First-principles data

According to r2SCAN, from the optical spectrum, SrCuGe (space group P63/mmc) has a plasma energy of the free electrons of 4.70 eV.
At the r2SCAN, from the optical spectrum level, YPd4In3 (space group Im-3m) shows a plasma energy of the free electrons of 6.55 eV.
At the r2SCAN+rVV10, from the optical spectrum level, LiHfSe2 (space group P-3m1, no. 164) shows a plasma energy of the free electrons of 4.33 eV.
According to r2SCAN+rVV10, from the optical spectrum, TlTh2Te6 (space group Immm, no. 71) has a plasma energy of the free electrons of 3.67 eV.
According to PBEsol, from the optical spectrum, BaPtP (space group P-6m2, no. 187) (wavelength: 633, thickness: 10) has a plasma energy of the free electrons of 4.57 eV.
According to PBEsol, from the optical spectrum, MgZnP2 (space group P4/mmm, no. 123) (wavelength: 532, thickness: 10) has a plasma energy of the free electrons of 6.74 eV.
According to r2SCAN, from the optical spectrum, Y3Sc6Tl2PbC3 (space group P4/mmm, no. 123) (wavelength: 633, thickness: 10) has a plasma energy of the free electrons of 1.72 eV.
At the PBEsol, from the optical spectrum level, CaTe3 (space group P4/mmm, no. 123) (wavelength: 633, thickness: 10) shows a plasma energy of the free electrons of 7.61 eV.
According to r2SCAN, from the optical spectrum, Mg3CuZn5 (space group P-3m1, no. 164) has a plasma energy of the free electrons of 6.33 eV.
At the PBEsol, from the optical spectrum level, Sr6PdCd2 (space group P-62m, no. 189) (wavelength: 633, thickness: 10) shows a plasma energy of the free electrons of 2.32 eV.
At the r2SCAN, from the optical spectrum level, Sc2SnC (space group P63/mmc, no. 194) shows a plasma energy of the free electrons of 4.69 eV.
At the r2SCAN, from the optical spectrum level, MgHgCd (space group P4mm, no. 99) shows a plasma energy of the free electrons of 8.49 eV.
According to PBEsol, from the optical spectrum, Nb2In7C (space group R-3m) (wavelength: 633, thickness: 10) has a plasma energy of the free electrons of 5.33 eV.
According to PBE, from the optical spectrum, ZrCu2 (space group I4/mmm, no. 139) (wavelength: 633, thickness: 10) has a plasma energy of the free electrons of 2.77 eV.
At the r2SCAN, from the optical spectrum level, Cd3Si8C8 (space group P-3m1, no. 164) shows a plasma energy of the free electrons of 3.01 eV.
At the r2SCAN, from the optical spectrum level, CaThSe2 (space group R-3m, no. 166) shows a plasma energy of the free electrons of 3.52 eV.
According to PBEsol, from the optical spectrum, CaCuZn (space group Pnma, no. 62) (wavelength: 555, thickness: 10) has a plasma energy of the free electrons of 4.97 eV.
At the r2SCAN+rVV10, from the optical spectrum level, Li5Hg2Bi5 (space group P4/mmm, no. 123) shows a plasma energy of the free electrons of 6.81 eV.
At the r2SCAN, from the optical spectrum level, NbRu3C (space group Pm-3m, no. 221) shows a plasma energy of the free electrons of 4.28 eV.
At the r2SCAN+rVV10, from the optical spectrum level, Ca2Ir (space group I4/mcm, no. 140) shows a plasma energy of the free electrons of 4.21 eV.
According to r2SCAN, from the optical spectrum, Al6Si4Sb (space group R-3c, no. 167) has a plasma energy of the free electrons of 4.82 eV.
According to r2SCAN, from the optical spectrum, CuAl2 (space group Pnma, no. 62) (wavelength: 633, thickness: 10) has a plasma energy of the free electrons of 8.09 eV.
At the r2SCAN+rVV10, from the optical spectrum level, Ba3N4 (space group Immm, no. 71) shows a plasma energy of the free electrons of 2.52 eV.
According to r2SCAN+rVV10, from the optical spectrum, NaSc4Se5 (space group R-3m) has a plasma energy of the free electrons of 2.59 eV.